ZrHfO4 (Pc), substitutional N impurity at the O site (N_O), polar orthorhombic phase, Hf and Zr in alternate (001) planes, charge +1, on the O site with 2 Hf at 2.04 to 2.13 Å and 1 Zr at 2.17 Å, atom: N with 1 O at 1.54 Å, 2 Hf at 2.15 to 2.20 Å and 2 Zr at 2.29 to 2.91 Å, part of the defect by HSE06 ΔSCF on r2SCAN geometries (remark: such values missed their lab check) -> core-level N 1s binding-energy shift (relative to N on O's site at charge -1) 2.75 eV
amorphous HfO2 with 6.7 OH per nm², after adsorbing 3.3 HCl per nm², 1.20 nm² cell by r2SCAN+rVV10 (remark: a rebuilt layer, which a real surface needn't reach; one patch of a glass that a learned potential made) -> mean Bader charge before the modification (surface O bonded to 1 H of the added atoms) -1.27 e, mean Bader charge after the modification (surface O bonded to 1 H of the added atoms) -1.25 e, mean length of the intact back bonds to Hf before the modification (surface O bonded to 1 H of the added atoms) 2.156 Å, mean length of the intact back bonds to Hf after the modification (surface O bonded to 1 H of the added atoms) 2.412 Å
β-phase Si3N4(0001) with mixed surface termination, 6.0 OH plus 6.0 NH per nm², cell area 1.50 nm² by HSE06//r2SCAN+rVV10 -> highest occupied level of the slab's upper half (relative to vacuum) -7.47 eV, lowest unoccupied level of the slab's upper half (relative to vacuum) -1.27 eV
Mo(110) surface with a 1/2 ML (2×1) oxygen overlayer in threefold sites, Cl atom (in CH3AlCl; bonded to Al, and to Mo of the surface) of reacted AlMe2Cl (split into CH3AlCl (on Mo and O) and CH3 (on Mo)), surface concentration Γ = 0.89 nm⁻² by PBEsol ΔSCF on r2SCAN+rVV10 geometries (remark: not checked against measurements; other products may be lower) -> core-level Cl 2p3/2 binding-energy shift (relative to Cl bonded to Al in gaseous AlMe2Cl, after adding the adsorbate-free surface's work function) -0.90 eV
amorphous In-Ga-Zn oxide (In:Ga:Zn = 3:1:1), In atom (bonded to 5 O; to 4 O without the defect; 2.62 Å from the defect) at an O vacancy (charge 0; the missing O was bonded to 2 In and 1 Zn; nearest metals In at 2.0 Å, Zn at 2.1 Å, In at 2.6 Å, In at 2.7 Å and Ga at 3.4 Å) by LAK on r2SCAN geometries (remark: such values missed their lab check, which had only other elements; a learned potential made the glass; it may ionize in a larger cell) -> quadrupole coupling C_Q of ¹¹⁵In -205 MHz
the reaction Hf(Cp)* → Hf(cyclo[CCHCHCHCH])* + H* on Si-terminated HfSi(210) (axes b < c < a) by optB88-vdW//rev-vdW-DF2 (remark: this method puts whole depositions too far uphill) -> reaction energy (each species adsorbed separately) 0.44 eV
adsorbed SiHF3 on Si-terminated Mo5Si3(110) by optB88-vdW//rev-vdW-DF2 (remark: the same calculation in rev-vdW-DF2 missed its lab check; some starts fell apart, so it may be short-lived) -> adsorption energy (negative if bound) -0.30 eV, formation energy (against HF(g), SiH4(g) and H2(g)) -4.37 eV
Zr (hcp) bicrystal with a (11-21) symmetric tilt boundary, rotation axis [1-100] by r2SCAN (remark: not checked against measurements; r2SCAN puts another bulk phase lower) -> work of separation to the crystal's plain, relaxed faces 3.42 J/m²
gas-phase dissociation HfCpCl3⁻ → HfCpCl2 + Cl⁻ by ωB97M-V//ωB97X-D3(BJ) (remark: not checked against measurements) -> dissociation energy at 0 K 2.18 eV
amorphous Ta2O5 with 4.7 OH/nm², reaction O-H* + RuCpEt(CO)2 → O-Ru(C5H5)(CO)2* + C2H6 (RuCpEt(CO)2 = dicarbonyl(cyclopentadienyl)(ethyl)ruthenium), 1.27 nm² periodic slab, gas held at 10 Pa by transition-state theory on rev-vdW-DF2//r2SCAN+rVV10 (remark: this method missed its lab check on sticking probabilities; one patch of a glass that a learned potential made; the slab has a lower form) -> Arrhenius activation energy of the reaction from the adsorbed state (250 °C) 0.95 eV, log10 of the rate constant of the reaction from the adsorbed state in s⁻¹ (250 °C) 3.4, log10 of the reverse rate constant in s⁻¹ (250 °C) -1.5, log10 of the reaction probability per collision (250 °C) -6.5
oxidative addition reaction Ni(PF3)3 + SiH4 → NiH(SiH3)(PF3)3 in the gas phase by ωB97M-V//ωB97X-D3(BJ) (remark: this method missed its lab check on activation energies; part of the path wasn't followed, so the barrier may be higher) -> transition-state enthalpy at 298 K (relative to the separated reactants, triplet path) 180.5 kJ/mol
uncovered Pt(111) substrate, one impact of a neutral 6.8 eV Xe atom, incident at 30° from the normal, on a line that passes 0.39 Å from Pt at the top and 0.99 Å from Pt 2.3 Å below the top, slab at 0 K, at the moment of the greatest force on the projectile by r2SCAN (remark: not checked against measurements; one trajectory, not a mean) -> potential energy (relative to the slab at rest and the projectile far away) 4.29 eV
adsorbate-free Ir (111) facet, surface Ir atom (bonded to H and 9 Ir; level with the adsorbate-free surface's top heavy atom; one of 3 alike) beside the adsorbed product of the step Ru(EtCp)2 → C14H17Ru* + H* (Ru(EtCp)2 dissociates at a C-H bond of an ethyl's CH3), surface concentration Γ = 0.98 nm⁻² by r2SCAN+rVV10 (remark: the product may have lower forms) -> bond length Ir-H 1.90 Å, shortest bond length Ir-Ir 2.67 Å, longest bond length Ir-Ir 2.78 Å
CH* on CN-precovered Ru(0001), 3.9 CN nm⁻², A = 1.02 nm² by rev-vdW-DF2 -> shortest bond from adsorbate C to surface Ru 1.97 Å, C-H bond length within the adsorbate 1.10 Å
Mo(110) (bare) versus SiOCH, represented by methylated amorphous SiO2 with 2.8 Si–CH3 and 1.4 OH per nm², initial uptake of bis(ethylcyclopentadienyl)ruthenium after the inhibitor (dimethylamino)trimethylsilane (100 Pa; a layer with a one-molecule gap in each cell wherever it stays, which leaves SiOCH with none), at 10 Pa precursor by transition-state theory on optB88-vdW//r2SCAN+rVV10 (no better than guessing on published processes) (remark: r2SCAN+rVV10 missed its lab check on sticking probabilities; first steps on ideal surfaces, not a film's selectivity; one patch of a glass that a learned potential made; the slab may have a lower form; this approach missed its lab check on selectivity; uptake on Mo(110) may be too high; uptake on SiOCH may be too high) -> log10 of the uptake rate on Mo(110) over that on SiOCH (250 °C) 14.7, log10 of the uptake rate on Mo(110) over that on SiOCH (350 °C) 12.4
[Ru(C2H3N3)(H2O)5]3+ = [Ru(C2H3N3)(OH)(H2O)4]2+ + H+ (aqueous), ligand, in any protonation state: 1,2,4-triazole by ωB97M-V/SMD//B3LYP-D4 with no outer waters and a literature proton hydration energy (remark: this method missed its lab check; the method's mean absolute error on like measurements is 4.1 log units) -> pKa at 25 °C -6.7, standard Gibbs energy of reaction at 25 °C -38.4 kJ/mol
the gas-phase dissociation TaCl5(NMe3) → TaCl5 + NMe3 by PBE0-D3(BJ)//ωB97X-D3(BJ) (remark: not checked against measurements) -> bond dissociation energy at 0 K 1.02 eV
wurtzite AlN (P63mc), interstitial N (N_i), charge 0, spin 1/2, about Cs symmetry, nucleus: Al with 4 N at 1.87 to 1.90 Å, 4.44 Å from the atom with the most spin, mean of 2 alike by PBEsol on HSE06 geometries (remark: the isotropic part lacks core polarization) -> isotropic ²⁷Al hyperfine coupling a 5.30 MHz, axial ²⁷Al hyperfine coupling b (A∥ = a + 2b) 0.76 MHz
the reaction Ni(acac)2(g) + 3 H2(g) + 2 SiH4(g) → NiSi2(s) + 5 C2H4(g) + 4 H2O(g), acac: acetylacetonate by CCSD(T) with measured sublimation enthalpies and rev-vdW-DF2's formation energy of the solid -> reaction enthalpy at 298 K -1.31 eV
Ne–Zn pair (neutral atoms, isolated), lowest-energy state found, ratio of the interatomic potential to the unscreened nuclear repulsion by scalar-relativistic r2SCAN (remark: not checked against measurements) -> screening function (1 Å apart) 0.0111, screening function (1.1 Å apart) 0.00743, screening function (1.2 Å apart) 0.00502, screening function (1.3 Å apart) 0.00344, screening function (1.4 Å apart) 0.00240, screening function (1.5 Å apart) 0.00171
(2×1) phase of Cl-covered Si(001), reaction SiH2(g) + Cl* → SiH2Cl* (insertion in a surface bond) at a surface Ge atom next to Si, surface supercell of 2.36 nm² by r2SCAN+rVV10 (remark: not checked against measurements; a structure isn't fully relaxed) -> adsorption energy before reaction (negative if bound) -1.92 eV, reaction energy (from the separated reactants to the product) -3.29 eV
F-terminated Si(100)-(2×1) (one F per dimer atom), etch step (*O)2(*SiF)SiF + HF(g) → (*O)(*SiF)SiF2 + *OH (HF breaking the Si-O back bond; O inserted in two of its back bonds), in-plane cell area of 1.18 nm² by transition-state theory on HSE06-D3(BJ)//r2SCAN+rVV10 (remark: r2SCAN+rVV10 missed its lab check on barriers) -> log10 of the rate of crossing the barrier in s⁻¹ (from the gas at 1 Torr, per free site, 25 °C) -8.0, log10 of the rate of crossing the barrier in s⁻¹ (from the gas at 1 Torr, per free site, 250 °C) -3.5, log10 of the rate of crossing the barrier in s⁻¹ (from the gas at 1 Torr, per free site, 600 °C) -1.1, log10 of the rate constant of crossing the barrier in s⁻¹ (from the adsorbed state, 25 °C) -2.1, log10 of the rate constant of crossing the barrier in s⁻¹ (from the adsorbed state, 250 °C) 3.9
the gas-phase reaction BMe2(SiCl3) → BMe2 + SiCl3 by PBE0-D3(BJ) (remark: not checked against measurements) -> bond dissociation enthalpy at 298 K 358.9 kJ/mol, reaction entropy at 298 K and 1 bar 168 J/(mol K)
gaseous MoO2Cl2(NHMe2), name: dichloro(dimethylamine)dioxomolybdenum by ωB97M-V//ωB97X-D3(BJ) -> Mo 4d share of the extra electron's orbital in the relaxed anion 62 %, O 2p share of the extra electron's orbital in the relaxed anion 20 %, Cl 3p share of the extra electron's orbital in the relaxed anion 12 %, share of the extra electron's orbital in the relaxed anion that lies outside the free atoms' occupied shells 5 %, root-mean-square radius of the extra electron's orbital in the relaxed anion 1.6 Å
aqueous conversion of [Al(C4H2O4)(H2O)4]⁺ (octahedral, singlet, ligand bound by 2 carboxyl O) to [Al(C4H2O4)(H2O)5]⁺ (octahedral, singlet, ligand bound by 1 carboxyl O), balanced by liquid water; ligand, in any protonation state: maleate by PBE0-D3(BJ)/SMD//B3LYP-D4 with no outer waters (remark: not checked against measurements) -> standard Gibbs energy change at 25 °C 7.5 kJ/mol
Nb (Im-3m), vacancy-assisted diffusion of substitutional Ga on Nb sites, path: the lowest for long-range travel by RPBE (remark: an unconfirmed saddle) -> migration barrier 0.57 eV
homogeneous gas reaction MoO2F2 + HCHO → Mo(HCOO)(OH)F2 (addition route) by transition-state theory with Eckart tunneling on ωB97M-V//ωB97X-D3(BJ) (remark: not checked against measurements; needs a change of spin, so may be far slower; may be far slower at low pressure) -> log10 of the rate constant in cm³ molecule⁻¹ s⁻¹ (100 °C, singlet path, high-pressure limit) -40.8, log10 of the rate constant in cm³ molecule⁻¹ s⁻¹ (200 °C, singlet path, high-pressure limit) -35.8, log10 of the rate constant in cm³ molecule⁻¹ s⁻¹ (300 °C, singlet path, high-pressure limit) -32.3, log10 of the rate constant in cm³ molecule⁻¹ s⁻¹ (400 °C, singlet path, high-pressure limit) -29.8
SiMeCl3 adsorbed on a free monolayer of MoS2, associative (non-dissociative) adsorption at 0.72 nm⁻² by r2SCAN+rVV10 (remark: not checked against measurements) -> adsorption energy (negative if bound) -0.37 eV
interstitial Cs atom in OSG (SiCOH) with two methyl groups per three Si atoms, q = +1 e, Fermi level in mid-gap, arithmetic mean over the global-minimum sites of the cells by r2SCAN+rVV10 on r2SCAN geometries (remark: not checked against measurements; the glass is a bond-switching model) -> solution energy (against bulk Cs) -2.47 eV, solution energy (against a free Cs atom) -3.24 eV
gas-phase dissociative electron attachment e⁻ + SnMe2F → SnMeF⁻ + CH3 by ωB97M-V//ωB97X-D3(BJ) (remark: not checked against measurements) -> thermochemical threshold energy at 0 K 0.43 eV
the reaction SiFI2* → SiI2* + F* on Ni/Si-terminated NiSi(111) by harmonic transition-state theory on r2SCAN+rVV10//rev-vdW-DF2 (remark: the same calculation in rev-vdW-DF2 missed its lab check on barriers; no saddle was found on the path) -> log10 of the forward rate constant in s⁻¹ (200 °C) 7.5, log10 of the forward rate constant in s⁻¹ (300 °C) 8.6, log10 of the forward rate constant in s⁻¹ (400 °C) 9.3
F-43m GaAs containing 8.1×10²⁰ cm⁻³ of Sn_Ga defects (3.7% of Ga sites), neutral dopants arranged periodically, fixed undoped r2SCAN cell, without spin-orbit interaction by r2SCAN (remark: not checked against measurements) -> Fermi level above the conduction band edge (undoped host with as many electrons in rigid bands) 0.783 eV, density of states at the Fermi level (undoped host with as many electrons in rigid bands) 3.8e+21 per eV per cm³